Simulation summary

a shorted capacitor of polar (Pca21) Hf0.5Zr0.5O2 (001) between Cr(110) electrodes, 8 cation planes thick, ordered alloy, bcc Cr strained to fit the film, abrupt single-domain model, polarization counted from cubic fluorite by LDA on r2SCAN+rVV10 geometries (remark: not checked against measurements; the electrode is strained by up to 5.4%) => out-of-plane electric field Ez inside the film (negative if antiparallel to P) 1.6 MV/cm
cubic Mo in #229, (100) cleavage through a layer of substitutional Se on Mo sites, 2.52 Se atoms/nm² (1 per 4 primitive surface cells), charge-neutral supercell, cleaved between atomic layers 1.58 Å apart by r2SCAN+rVV10 on r2SCAN geometries (remark: not checked against measurements; r2SCAN probably overstates the clean faces' magnetism) => W_sep(with Se) − W_sep(pure) per Se atom for rigid cleavage -3.40 eV, maximum traction under rigid separation (estimated at the r2SCAN peak-traction opening) 37.3 GPa, relative change in maximum cleavage stress with respect to the pristine crystal, estimated at the separation where the r²SCAN traction peaks -16.4 %
HfZrO4 in Cmmm, Pt on Zr's site, in the growth that favours it most, with chemical potentials relative to the elements of 0 eV for Pt and -9.04 eV for Zr by r2SCAN with HSE06 band edges (remark: the host itself is unstable; the chemical potentials are unsure; not checked against measurements) => charge-state -4 formation energy (EF at the VB maximum) 15.03 eV, ΔHf (EF = E_VBM + Eg/2) 0.64 eV
ferroelectric orthorhombic HfO₂, pair made of Ta replacing Hf and Zr replacing Hf, charge -1, spin 1, about C1 symmetry, nucleus: Ta with 7 O at 2.12 to 2.30 Å, part of the defect and with the most spin by PBEsol on HSE06 geometries (remark: transition-metal guests' couplings missed their lab check; much of the isotropic part may be the PAW potential's error; the PAW potential made test molecules' isotropic parts too large; the electron may be partly the host's own; the orbital term is left out, and may be large; the isotropic part lacks core polarization) => isotropic hyperfine coupling constant of ¹⁸¹Ta -250 MHz
dissociation of adsorbed ScCl₃ into adsorbed ScCl₂ and Cl on CH₃CH(CH₂)CH₃-precovered Al/Sc-terminated Al₃Sc(111) (3.4 CH₃CH(CH₂)CH₃/nm²), cell cross-section 1.16 nm^2 by RPBE//rev-vdW-DF2 (remark: the layer rearranges into a higher form than its reference, and a lower one may exist; the saddle has no imaginary mode on a rigid slab; the reactant is unbound in this method, so this means little) => activation barrier relative to the adsorbed reactant 0.18 eV
reaction Cu(hfac)(vtms)(g) + 7/6 [AlH(CH3)2]3(g) → CuAl2(s) + Al(hfac)(CH3)2(g) + 1/2 Al(CH3)3(g) + vtms(g) + 7/2 CH4(g), hfac: hexafluoroacetylacetonate, vtms: vinyltrimethylsilane, SiC5H12 by r2SCAN+rVV10//rev-vdW-DF2 (remark: this method missed its lab check, putting depositions too far uphill) => reaction energy (electronic) -3.43 eV, ΔG at 200 °C with each gas at 1 bar -5.54 eV, ΔG at 300 °C with each gas at 1 bar -6.00 eV, ΔG at 400 °C with each gas at 1 bar -6.44 eV
bare TiN (100) substrate, surface Ti atom (bonded to 5 N and H; 0.1 Å below the adsorbate-free surface's top heavy atom; one of 2 alike) beside intact adsorbed SiH2, θ = 0.86 nm⁻² by r2SCAN on r2SCAN+rVV10 geometries => ground-state QTAIM charge of Ti 1.81 e, QTAIM charge of Ti in the presence of the core hole, including the hole's charge 1.43 e
Zn2SnO4 (P4122) with Ga on 3.12% of the Zn sites (7.7×10²⁰ cm⁻³), periodic array of neutral dopants, site beside 6 O, at the undoped r2SCAN lattice, site symmetry 2, no spin-orbit coupling by DFT-r2SCAN (remark: the same calculation in HSE06 missed its lab check; another form is close in energy, and other methods may prefer it) => calculated band gap change of the undoped host at the same electron concentration in a jellium background -0.010 eV, shift of the absorption edge to higher energy in the dopant-free host with the same number of extra electrons in jellium 0.955 eV, electron optical effective mass (undoped host, same electron concentration, jellium background) 0.398 m_e, unscreened Drude plasma energy with the dopants replaced by jellium at the same free-electron density 1.63 eV
OH-covered a-InGaZnO₄ with 6.9 OH sites per nm², reaction O-H* + In(NMe2)3 → O-In(NMe2)2* + HNMe2 (first ligand exchange), slab area 1.16 nm² per cell by r2SCAN+rVV10 (remark: one patch of a glass that a learned potential made) => zero-point correction to the barrier height measured from the adsorbed reactants -0.08 eV, ZPE correction to the TS energy (relative to separated reactants) -0.01 eV, ΔZPE_ads (pre-reaction state) 0.06 eV, zero-point contribution to the reaction energy, with reactants and products each at infinite separation 0.02 eV
non-crystalline In-Ga oxide of metal composition In:Ga = 2:1, O atom (bonded to 2 In and 1 Ga; 3.46 Å from the defect) at an O vacancy with one H 2.8 Å away (charge -1; as H on metal; the missing O was bonded to 2 In and 2 Ga; the metals nearest to the vacant site are In at 1.8 Å, Ga at 1.9 Å, In at 2.2 Å, Ga at 2.5 Å and Ga at 3.6 Å) by DFT-r2SCAN (remark: such values missed their lab check; a learned potential made the glass; metals trap two of the electrons, and in HSE06 such forms are almost never as stable as charge +1; includes a lasting rearrangement of the glass) => ¹⁷O quadrupole coupling C_Q (eQV_zz/h) 5.73 MHz, asymmetry parameter of the nuclear quadrupole interaction 0.09
baddeleyite (ZrO₂), pair made of N replacing O and Nb replacing Zr, lowest formation energy configuration for each q by DFT-r2SCAN (remark: not checked against measurements) => P_min (q = 0), lowest principal value of the elastic dipole tensor Pij (P > 0 for expansion) -5.7 eV, median of the three elastic dipole tensor eigenvalues for the defect with charge 0 (positive when the crystal tends to expand) -3.2 eV, highest principal component of the elastic dipole tensor, P_max (charge state 0, positive for expansion of the host) -1.6 eV
non-crystalline In-Ga oxide of metal composition In:Ga = 1:1, O atom (bonded to 3 In; 3.49 Å from the defect) at an O vacancy with one H 3.7 Å away (charge -1; as H on metal; the missing O was bonded to 1 In and 2 Ga; the metals nearest to the vacant site are In at 1.5 Å, In at 2.0 Å, In at 2.4 Å, In at 3.3 Å and Ga at 3.3 Å) by LAK on r2SCAN geometries (remark: such values missed their lab check; a learned potential made the glass; it may ionize in a larger cell; metals trap two of the electrons, and in HSE06 such forms are almost never as stable as charge +1) => ¹⁷O quadrupole coupling C_Q (eQV_zz/h) 5.17 MHz
cyclo[C(C)CHCHCHCH](ads) → CHCHCHCHCC(ads) on Rh(100) by rev-vdW-DF2 => breaking C–C bond length in the transition state 1.96 angstrom, abs(ν_imag) at the TS, rigid slab 399 cm^-1, q_ads(TS), net Bader charge -0.63 e, ZPE difference between transition state and initial state -0.05 eV
the reaction CoCp(CO)2* → Co(CO)2* + (Cp)* on Si-terminated CoSi2(111) precovered with 8.1 H per nm², 1.49 nm² cell by RPBE//rev-vdW-DF2 (remark: the layer has a lower arrangement that the search missed; DFT didn't follow the whole path; it binds differently on the clean surface; the clean surface's value is doubtful) => transition-state destabilization relative to the clean surface, both energies referenced to the gas (positive = less stable) 0.04 eV
4H-SiC in P63mc, Zn on Si's site, on the hexagonal site of Si, net spin 3 μB at charge +1 and 2 μB at charge 0 by HISS (remark: the spin is unsure; such values missed their lab check) => emission bandwidth at 0 K for electron capture by a center of charge +1 0.33 eV
parallel bilayer of MgBr2 on ZrSe2 with its upper layer shifted 7/12 of the cell's long diagonal from AbC CaB stacking, upper-case anion and lower-case cation sites, lettered from below, strained to a common lattice, AbC AbC located at 1/3 by r2SCAN+rVV10 (remark: not checked against measurements) => interlayer sliding energy measured from the AbC AbC registry 14.25 meV per unit cell, interlayer gap Δz between the interfacial atomic planes 3.336 angstrom, ΔV (top vacuum − bottom vacuum) 83.6 mV